DFT results

Ge2Ga2Te5 (P-3m1, #164)
functional: LDA
remark: without LO-TO splitting
highest zone-center phonon frequency: 183 cm-1